{"formula": "RuAl₃", "sg": "P6₃/mmc", "xc": "OFR2", "D(E) averaged from about 0.2 eV below to about 0.2 eV above E_F [states/eV per atom]": 0.260}
{"formula": "CrVZrN₃", "sg": "P3m1", "case": "(0001) biaxial strain, ε = +0.75%", "xc": "OFR2", "remark": "doubtful", "D(E) averaged from about 0.2 eV below to about 0.2 eV above E_F [states/eV per atom]": 0.574, "spin polarisation near the Fermi level [%]": -34.37, "largest local magnetic moment (spin contribution) [μ_B]": 2.440}